{"formula": "bare α-Al2O3(0001)", "case": "reaction WCl5 → WCl4* + Cl* (dissociative adsorption), 1.37 nm² cell", "xc": "r²SCAN+rVV10", "d(W–O) of the new bond in the product [Å]": 1.99, "d(Cl–Al) of the new bond in the product [Å]": 2.14}
{"formula": "OH-terminated α-cristobalite SiO2(101), 4.9 single SiOH/nm²", "case": "reaction O-WCl4* + H2O2 → O-WCl3(OOH)* + HCl (co-reactant's ligand exchange; following O-H* + WCl5 → O-WCl4* + HCl; the grafted W is bonded to one O and one OH of the surface), 1.63 nm² cell", "xc": "r²SCAN+rVV10", "d(W-O) of the new bond, product [Å]": 1.93, "d(H-O) of the new bond, product [Å]": 0.96}